Calculations on orthorhombic Fe2C [Pbcm] with DFT (PBEsol) yield a DOS within ~0.4 eV of EF of 0.831 states/eV per atom, a spin polarisation of the electronic states near the Fermi level of -26.89 % and a maximum atom-resolved spin moment of 2.027 μ_B.

Calculations on the point defect Ti_{V} in bcc V (12.5% Ti-doped) with DFT (r2SCAN) yield a DOS within ~0.4 eV of EF of 1.673 states/eV per atom.

With r2SCAN+rVV10, we obtain for the point defect Lu_{Sc} in tetragonal Sc2PtPd [P4/mmm] (1 out of 16) a DOS within ~0.4 eV of EF of 0.589 states/eV per atom.

With optPBE-vdW, we obtain for a neutral Ni vacancy in Pd2NiSe4 [Imma] (28-atom cell) a DOS within ~0.4 eV of EF of 0.589 states/eV per atom.

Calculations on the point defect V_{Mn}⁰ (8-fold site) in trigonal Mn4FeGe3 [P-31m] (simulation box of 32 atoms) with DFT (PBEsol) yield a DOS within ~0.4 eV of EF of 0.729 states/eV per atom, a spin polarisation of the electronic states near the Fermi level of -27.07 %, a total magnetization of the cell of 46.34 μ_B and a maximum atom-resolved spin moment of 2.961 μ_B.

Calculations on the point defect Ni_{i}⁰ in hexagonal CaNiCu4 [P-6m2] (simulation box of 36 atoms) with DFT (PBEsol) yield a DOS within ~0.4 eV of EF of 0.406 states/eV per atom.

Calculations on the point defect B_{i}⁰ in tetragonal Sc5RuNi2 [I4/mcm] (simulation box of 32 atoms) with hybrid DFT (HSE06) yield a DOS within ~0.4 eV of EF of 0.592 states/eV per atom.

Calculations on the point defect Cm_{Cd}⁰ in rhombohedral Cm3CdO4 [R-3m] (simulation box of 32 atoms) with DFT (r2SCAN) (remark: doubtful) yield a DOS within ~0.4 eV of EF of 0.290 states/eV per atom and a spin polarisation of the electronic states near the Fermi level of -0.60 %.

Calculations on the point defect B_{N} in orthorhombic Ta2CN [Cmc2_1] (1 out of 8) with DFT (r2SCAN) yield a DOS within ~0.4 eV of EF of 0.568 states/eV per atom.

With HSE06+D3(BJ), we obtain for orthorhombic Cu2Te [Cmcm] a DOS within ~0.4 eV of EF of 0.304 states/eV per atom.

Calculations on Li substituting for Si in YSi2 [P6/mmm] (12.5% Li) with M06-SX yield a DOS within ~0.4 eV of EF of 0.265 states/eV per atom.

Calculations on tetragonal Li4Ti4Pt4Al3Ga [I4mm] with DFT (r2SCAN) yield a DOS within ~0.4 eV of EF of 0.456 states/eV per atom.

With MVS, we obtain for face-centered cubic Rh a DOS within ~0.4 eV of EF of 1.483 states/eV per atom.

With hybrid DFT (HSE06), we obtain for the point defect Nb_{Al} in A15 Mo3Al [Pm-3n] (25% Nb-doped) a DOS within ~0.4 eV of EF of 0.416 states/eV per atom.

With BEEF-vdW, we obtain for SrMgAu [Pnma] a DOS within ~0.4 eV of EF of 0.541 states/eV per atom.

With DFT (r2SCAN), we obtain for the point defect Zr_{Sc} in tetragonal LaScTiIr2 [I-4m2] (1 out of 5) (remark: doubtful: the average over energy may be far from the value at the Fermi level itself, and can even change the other way) a DOS within ~0.4 eV of EF of 0.876 states/eV per atom.

With BEEF-vdW, we obtain for the point defect V_{Cr}⁰ (next to 8 Cr) in cubic WCr3 [Fm-3m] (simulation box of 32 atoms) (remark: doubtful) a DOS within ~0.4 eV of EF of 0.794 states/eV per atom.

With DFT (PBEsol), we obtain for the point defect V_{Zn}⁰ in monoclinic Y3Zn4Ga4 [C2/m] (simulation box of 33 atoms) a DOS within ~0.4 eV of EF of 0.370 states/eV per atom.

Calculations on CaAgGa4 [C2/m] with r2SCAN+SOC yield a DOS within ~0.4 eV of EF of 0.324 states/eV per atom.

With HSEsol, we obtain for the point defect V_{Se}⁰ (6-fold site) in rhombohedral MgY3Sc3Se8 [R-3m] (simulation box of 30 atoms) a DOS within ~0.4 eV of EF of 0.272 states/eV per atom.

With DFT (PBEsol), we obtain for tetragonal AuIn2 [I4/mcm] (remark: doubtful) a DOS within ~0.4 eV of EF of 0.329 states/eV per atom.

Calculations on rhenium on the tin site in L12 Pt3Sn [Pm-3m] (1 out of 8) with OFR2 yield a DOS within ~0.4 eV of EF of 0.500 states/eV per atom, a spin polarisation of the electronic states near the Fermi level of 9.58 % and a maximum atom-resolved spin moment of 1.381 μ_B.

Calculations on Ta4Ga2N [Pbam] with r2SCAN+SOC yield a DOS within ~0.4 eV of EF of 0.354 states/eV per atom.

With DFT (r2SCAN), we obtain for the point defect Cl_{Se} (6-fold site) in tetragonal YSc6Se8 [I4/mmm] (1 out of 16) a DOS within ~0.4 eV of EF of 0.429 states/eV per atom.

Calculations on the point defect W_{Ta} (site 1 of 2) in tetragonal Ta3Nb4 [I4/mmm] (1 out of 15) with r2SCAN+SOC yield a DOS within ~0.4 eV of EF of 1.309 states/eV per atom.

Calculations on vanadium incorporated on the Ti sublattice in tetragonal Ti4CrGa3 [I4/mmm] (1 out of 16) with WC yield a DOS within ~0.4 eV of EF of 0.760 states/eV per atom.

With r2SCAN-L, we obtain for orthorhombic Fr4Pd2SbAs [Amm2] a DOS within ~0.4 eV of EF of 0.607 states/eV per atom.

With rVV10, we obtain for orthorhombic W3VS6Se2 [Imm2] a DOS within ~0.4 eV of EF of 0.354 states/eV per atom.

With DFT (LDA), we obtain for the point defect Au_{Ag}⁰ in tetragonal MnAu9Ag2 [P4/mmm] (simulation box of 24 atoms) (remark: not the ground state) a DOS within ~0.4 eV of EF of 0.369 states/eV per atom, a spin polarisation of the electronic states near the Fermi level of -22.05 %, a total magnetization of the cell of 8.826 μ_B and a maximum atom-resolved spin moment of 4.086 μ_B.

Calculations on the point defect Zn_{Se}⁰ in tetragonal Cu2ZnAlSe4 [I-42m] (simulation box of 32 atoms) with DFT (PBEsol) yield a DOS within ~0.4 eV of EF of 0.376 states/eV per atom.

Calculations on V substituting for Ta (next to 12 Co) in Ta3RhCo8 [P2/m] (1 in 6) with HISS yield a DOS within ~0.4 eV of EF of 0.329 states/eV per atom.

With r2SCAN+D3(BJ), we obtain for monoclinic Hf2NbTe6 [C2/m] a DOS within ~0.4 eV of EF of 0.462 states/eV per atom, a Hill-averaged shear modulus GH of 16.06 GPa, a VRH-averaged elastic modulus E of 40.51 GPa and a Poisson's ratio (Hill) of 0.261.